Within DFT (PBEsol), AlYO3 (space group P3m1) is found to have a θD from elastic constants of 401.0 K.

Within RPBE, α-gallium(III) oxide (space group R-3c) (remark: doubtful: it includes the strain energy of another functional's geometry) is found to have a formation energy of -1.59 eV per atom. When Ga2O3 (C2/m) is measured, the formation enthalpy is -1080 kJ/mol (298 K).

CoAuGeSi (space group Pmn21) ((010) in-plane biaxial strain of -3.6%) was studied in DFT (PBEsol), where its volume equals 14.2 A^3/atom.

Within HSE06@PBE, CuPt-ordered InGaP2 is found to have a calculated min. direct gap of 1.477 eV. Experimentally, it has a band gap of 1.8 eV (CuPt-ordered, 298 K, approximate, spontaneously ordered sample).